At the DFT-HSE06 level, NaLiBaSnO4 in I-4 (remark: doubtful: it includes the strain energy of another functional's geometry) shows an excess enthalpy over a mechanical mixture of I-42m Li2BaSnO4 and I-42m Na2BaSnO4 of -12.30 meV per atom.